Computed values

Ga2AlAs2Sb (space group Imm2, #44), +0.75% axial strain in the [100] direction by DFT (PBEsol) -> theoretical bandgap 0.4 eV